With HSE06, we obtain for the B_Si point defect near the HfO2/Si(001) interface (0.0 Å into the amorphous HfO2 from interface 1, the upper (001) face of Si against HfO2) (remark: one site in one model; includes a wider rearrangement of the stack; this method missed its lab check) an ε(+1/-1) − E_VBM, Si of 0.67 eV.
Calculations on V_Si near the interface of HfO2 over SiO2 on Si(110) (6.5 Å into the Si from interface 4, the lower (110) face of Si against SiO2, at a site bonded to 4 Si) with HSE06 (remark: one site in one model; a nearby site is lower; a lower state of another sort isn't counted; this method missed its lab check) yield an ε(+1/0) − E_VBM, Si of 0.05 eV, an E_CBM(Si) − ε(+1/0) of 1.07 eV, an E(+1/0) − EV, with EV of amorphous HfO2 of 2.62 eV, a trap level (+1/0) below EC of a-HfO2 of 2.93 eV, an E(+1/0) − EV, with EV of amorphous SiO2 of 3.63 eV and a trap level (+1/0) below EC of a-SiO2 of 3.84 eV.
Calculations on interstitial H near the SiO2/Si(110) interface (4.4 Å into the amorphous SiO2 from interface 1, bonded to 1 O at charge +1, bonded to 1 Si at charge -1) with HSE06 (remark: one site in one model; one charge is only metastable; its depth differs with its charge; this method missed its lab check) yield an ε(+1/0) − E_VBM, Si of 1.60 eV, an E_CBM(Si) − ε(+1/0) of -0.47 eV, an E(+1/0) − EV, with EV of amorphous SiO2 of 5.14 eV and a trap level (+1/0) below EC of a-SiO2 of 2.34 eV.
Calculations on a Si vacancy near the interface of Hf0.5Zr0.5O2/SiO2 on Si(001) (1.7 Å into the Si from interface 1, the upper (001) face of Si against SiO2, at a site bonded to 4 Si) with TASK (remark: one site in one model; one charge is only metastable; a nearby site is lower; a lower state of another sort isn't counted; the defect moves or rebonds away from this site; includes a wider rearrangement of the stack; the same calculation in HSE06 missed its lab check) yield an ε(+2/+1) − E_VBM, Si of -0.12 eV and an ε(+1/0) − E_VBM, Si of -0.74 eV.
Calculations on a Si vacancy near the interface of Si3N4 on Si(001) (9.3 Å into the Si from interface 1, at a site bonded to 4 Si) with HSE06 (remark: one site in one model; the defect moves or rebonds away from this site; the carrier is trapped on other atoms nearby; this method missed its lab check) yield an ε(-1/-2) − E_VBM, Si of 1.01 eV, an E_CBM(Si) − ε(-1/-2) of 0.12 eV, an E(-1/-2) − EV, with EV of amorphous Si3N4 of 2.58 eV and a trap level (-1/-2) below EC of a-Si3N4 of 1.86 eV.
With r2SCAN, we obtain for an O vacancy near the interface of a ZrO2 and SiO2 bilayer on Si(001), ZrO2 outermost (1.7 Å into the amorphous SiO2 from interface 3, the second interface of SiO2 with ZrO2, at a site bonded to 2 Si) (remark: one site in one model; one charge is only metastable; the same calculation in HSE06 missed its lab check) an ε(+1/0) − E_VBM, Si of -1.17 eV.
With r2SCAN, we obtain for the N_2O≡Si• dangling bond with added S, near the Si4O5N2/Si(001) interface (4.1 Å into the amorphous Si4O5N2 from interface 1) (remark: one site in one model; one charge is only metastable; a lower structure may be missing; the passivant also bonds to other atoms; its rebonding leaves an atom further out short of a bond; the same calculation in HSE06 missed its lab check) an ε(+1/-1) − E_VBM, Si of -0.01 eV.
With HSE06, we obtain for an O vacancy near the interface of an Al2O3 and SiO2 bilayer on Si(001), Al2O3 outermost (0.9 Å into the amorphous SiO2 from interface 4, the lower (001) face of Si against SiO2, at a site bonded to 2 Si) (remark: one site in one model; a metastable level; includes a wider rearrangement of the stack; not converged with the cell's size; this method missed its lab check) an ε(+2/+1) − E_VBM, Si of 0.32 eV, an E_CBM(Si) − ε(+2/+1) of 0.81 eV, an E(+2/+1) − EV, with EV of amorphous Al2O3 of 3.49 eV, a trap level (+2/+1) below EC of a-Al2O3 of 1.95 eV, an E(+2/+1) − EV, with EV of amorphous SiO2 of 3.97 eV and a trap level (+2/+1) below EC of a-SiO2 of 3.50 eV.
With HSE06, we obtain for a Si vacancy near the Si2N2O/Si(001) interface (0.9 Å into the Si from interface 1, at a site bonded to 2 N + 2 Si) (remark: one site in one model; a nearby site is lower; a lower state of another sort isn't counted; includes a wider rearrangement of the stack; the carrier is trapped on other atoms nearby; its rebonding leaves an atom further out short of a bond; this method missed its lab check) an ε(+2/+1) − E_VBM, Si of 0.17 eV, an E_CBM(Si) − ε(+2/+1) of 0.96 eV, an E(+2/+1) − EV, with EV of amorphous Si2N2O of 1.67 eV, a trap level (+2/+1) below EC of a-Si2N2O of 3.34 eV, an ε(+1/0) − E_VBM, Si of 0.42 eV and an E_CBM(Si) − ε(+1/0) of 0.70 eV.
Calculations on interstitial H near the Al2O3/Si(001) interface (0.0 Å into the amorphous Al2O3 from interface 2, the lower (001) face of Si against Al2O3, bonded to 1 Si at charge +1, bonded to 1 Si at charge -1) with HISS (remark: one site in one model; one charge is only metastable; its rebonding leaves an atom further out short of a bond; the same calculation in HSE06 missed its lab check) yield an ε(0/-1) − E_VBM, Si of -0.35 eV.